DFT results

r2SCAN+rVV10//rev-vdW-DF2 predicts that decomposition of adsorbed CH2C to adsorbed CH2 and adsorbed atomic carbon on the Ru(10-15) surface (remark: not checked against measurements) has a reaction energy E_rxn, non-interacting separate adsorbates of 0.16 eV.